Ti<sub>2</sub>Rh in I4/mmm, Pd on the Rh site (Pd<sub>Rh</sub>), 1 in 9 / TM / electronic DOS in a window of about ±0.4 eV centered on the Fermi energy: 0.638 states/eV per atom
ordered Mg<sub>0.2</sub>Zn<sub>0.8</sub>O in Immm / BLYP (remark: doubtful) / hole effective mass (harmonic mean over directions): 1.058 m_e
AlSCl in C2/m, Te on the S site (Te<sub>S</sub>), 1 in 12 / DD-r2SCANH / calculated max. energy gap near E<sub>F</sub>: 5.652 eV / calculated E<sub>gap</sub> (HOMO-LUMO): 5.652 eV
In<sub>3</sub>Se in R-3m / HSE06 / electronic DOS in a window of about ±0.2 eV centered on the Fermi energy: 0.337 states/eV per atom / mean Fermi speed: 9.682 10⁵ m/s
Cu<sub>2</sub>ZnCl<sub>4</sub> (101) surface in I-42m, 4.7 Å film / SOGGA (remark: doubtful: it includes the strain energy of another functional's geometry) / γ<sub>surf</sub>: 0.1 J m⁻²
Mg<sub>5</sub>Cu (10-10) surface in P-62m, 4.6 Å film / r2SCAN (remark: doubtful) / electronic DOS in a window of about ±0.2 eV centered on the Fermi energy: 0.473 states/eV per atom
LiBaGaP<sub>2</sub> in C2/m / PET-OMat-S (machine-learned potential) / volume: 23 A^3/atom
Nb<sub>3</sub>Au<sub>2</sub> in I4/mmm / SCAN / electronic DOS in a window of about ±0.4 eV centered on the Fermi energy: 0.621 states/eV per atom